DFT results

MN12-L run on SrTa₂O₆ in P4/mmm, no. 123 (remark: doubtful) finished: average electron effective mass = 0.43 m0
PBEsol run on MgZnO₂ in P3m1, no. 156, uniaxial strain ∥ [112̄0]: +1.5% finished: average electron effective mass = 0.24 m0
rVV10 run on C₁₀H₁₀Br₄N₂Pt in C2/m, no. 12, shear strain of +3% between the [001] and [010] directions finished: average electron effective mass = 2.80 m0
LAK run on KFeO3 in R-3 finished: average electron effective mass = 3.40 m0
LDA run on Zn3InAlSe6 in R3, +1.5% biaxial strain in the (0001) plane finished: average electron effective mass = 0.12 m0
SOGGA run on C₄H₅N₃O₅ in P1̄, no. 2 (remark: doubtful) finished: average electron effective mass = 5.28 m0
r2SCAN run on In₆WO₁₂ in R3̄, no. 148, +2.4% equibiaxial strain in (101̄0) finished: average electron effective mass = 0.26 m0
r2SCAN run on CaLiBi in P4/nmm, no. 129 (remark: doubtful) finished: average electron effective mass = 1.85 m0
vdW-DF-cx run on BaCaNH in P6₃mc, no. 186, uniaxial strain ∥ [0001]: -1.2% (remark: doubtful) finished: average electron effective mass = 2.98 m0
r2SCAN run on KAu₂PSe₄ in I222, no. 23 finished: average electron effective mass = 0.78 m0
PBEsol run on BaF₂ in P6₃/mmc, no. 194 finished: average electron effective mass = 0.59 m0
PBEsol run on Al₆GaP₄As₃ in R3m, no. 160, +1.6% equibiaxial strain in (0001), other strain components zero finished: average electron effective mass = 0.34 m0